Q: What does PET-MAD-S 1.6 (machine-learned potential) give for AuCu3Sn4 in C2 (biaxial ε∥ = -0.5%, (001) plane)?
A: The cell volume per atom is 19.7 A^3/atom.

Q: What does PBE give for Sc2InAlO6 in R3 (R3 ordered phase, 46% dissimilar pairs)?
A: The relative energy taking the R3 atomic ordering with 54% unlike-species pairs as zero is 9.108 meV/atom.

Task: estimate the PBEsol result for HfZr2TiO8 in Pm (biaxial ε∥ = -1.5%, (001) plane).
Answer: cell volume per atom 19.6 A^3/atom

Task: estimate the PBE result for rock-salt barium selenide.
Answer: VRH Poisson's ratio 0.253, aggregate compressional wave velocity VP 3.633 km/s, polycrystalline transverse sound velocity 2.088 km/s and θD from elastic constants 207.6 K

Q: What does r2SCAN give for ordered Ta0.75Nb0.25C in C2/m (biaxial ε∥ = +1%, (001) plane)?
A: The maximum distance from Ta to its first-shell neighbors is 2.252 Å and the strain along the (001) plane normal is -0.548 %.

Task: estimate the PBEsol result for a 2D form of GaTe (gallium telluride) (uniaxial strain of +0.75% parallel to the shortest primitive vector).
Answer: electron affinity (EA) 3.87 eV

Q: What does PBEsol give for B1 lutetium monosulfide (biaxial ε∥ = -3%, (110) plane)?
A: The D_calc is 9.513 g cm⁻³, the mean nearest-neighbor separation is 2.574 Å, the shortest S–X distance (X in the first shell) is 2.574 Å, the maximum distance from S to its first-shell neighbors is 2.652 Å and the strain along the (110) plane normal is 2.754 %.

Q: What does SevenNet-l3i5 (machine-learned potential) give for In2GaYN4 in Pm?
A: The cell volume per atom is 15.4 A^3/atom.

Task: estimate the PW91 result for Y5InN6 in C2/m (remark: doubtful: it includes the strain energy of another functional's geometry).
Answer: ΔEf -1.43 eV atom⁻¹

Q: What does PET-MAD-S 1.6 (machine-learned potential) give for Ag3Sb in Pmm2?
A: The lowest optical phonon frequency at Γ (imaginary shown as negative) is 45.92 cm^-1.

Q: What does MACE-MPA-0 (machine-learned potential) give for Al4P2AsSb in Cm?
A: The bulk modulus K is 80 GPa.

Q: What does PBE+D3(BJ) give for a 2D form of Bi2SSeTe (ε_biax = +1.5% in plane)?
A: The lowest optical phonon frequency at Γ (imaginary shown as negative) is 41.95 cm^-1.

Q: What does LDA give for CoCuAl4 in P4/mmm?
A: The D(E) averaged from about 0.2 eV below to about 0.2 eV above EF is 0.509 states/eV per atom.

Task: estimate the MACE-MPA-0 (machine-learned potential) result for MnFeCo in P3m1 (remark: without LO-TO splitting).
Answer: highest optical phonon frequency at Γ 217 cm^-1

Q: What does r2SCAN give for hcp ruthenium (remark: without LO-TO splitting)?
A: The highest optical phonon frequency at Γ is 260 cm^-1.

Task: estimate the SevenNet-l3i5 (machine-learned potential) result for V6AlSb in Pm-3.
Answer: ΔEf -0.17 eV atom⁻¹

Q: What does r2SCAN give for Sn2Ge3SiN8 in Cm?
A: The me* is 0.19 m_0.

Q: What does PBEsol give for SnPbGe2 in P-4m2 ([100] axis strained uniaxially by -0.75%) (remark: doubtful)?
A: The D(E) averaged from about 0.2 eV below to about 0.2 eV above EF is 0.137 states/eV per atom.

Q: What does PBE give for fcc iron in Fm-3m (remark: not the ground state)?
A: The magnetic moment per atom is 1.05 μ_B/atom.
Measurements on Fe (fcc, Fm-3m) find a saturation moment per atom of 2.5 μB (film, metastable fcc, epitaxial, high-spin, lattice constant 3.65 A).

Q: What does LDA give for NbW3Se8 in Pmm2 (biaxial ε∥ = -1%, (010) plane)?
A: The strain energy is 3.053 meV/atom and the mean in-plane normal stress in the tension-positive convention is -2.540 GPa.

Task: estimate the PBE result for RbLiCd2Cl6 in P4/mmm (at 3 GPa).
Answer: a 5.093 Å, lattice parameter c 10.17 Å, D_calc 3.335 g cm⁻³, mean nearest-neighbor separation 2.746 Å and mean distance d_avg of the 6 nearest atoms from the Cd site 2.547 Å

Q: What does PBE+D3(BJ) give for CuZnCl4 in P-4m2 (biaxial ε∥ = -2.25%, (001) plane)?
A: The D(E) averaged from about 0.2 eV below to about 0.2 eV above EF is 0.602 states/eV per atom, the spin polarization near EF is -39.01 %, the maximum atom-resolved spin moment is 0.417 μB, the strain energy is 2.663 meV/atom and the mean in-plane normal stress in the tension-positive convention is -0.760 GPa.

Task: estimate the PW91 result for ordered W0.875Mo0.125 in P-4m2.
Answer: D(E) averaged from about 0.2 eV below to about 0.2 eV above EF 0.403 states/eV per atom

Task: estimate the PET-MAD-S 1.6 (machine-learned potential) result for ordered K0.5Li0.5Ge in Imm2 (remark: doubtful: it relaxed to a cell whose proportions differ from the given one's by over 8%; without LO-TO splitting).
Answer: highest optical phonon frequency at Γ 348 cm^-1